r2SCAN+rVV10 run on AgPdTe4 (silver palladium telluride) [P2/m, monoclinic] finished: imaginary dielectric function ε_2 (interband only) at 3 eV = 6.2, imaginary dielectric function ε_2 (interband only) at 5 eV = 4.0
r2SCAN run on Sr-Au-In compound SrAu10In [Pmmm, orthorhombic] finished: imaginary dielectric function ε_2 (interband only) at 3 eV = 9.2, imaginary dielectric function ε_2 (interband only) at 5 eV = 4.8